Calculated properties

Within DFT (PBEsol), Pb$_4$CdSe$_3$Te$_2$ (space group No. 8) is found to have a bulk modulus K of 52 GPa.
Pd$_8$PtLi$_3$ (space group No. 166) was studied in PET-OMAD-S (machine-learned potential), where its bulk modulus K equals 128 GPa.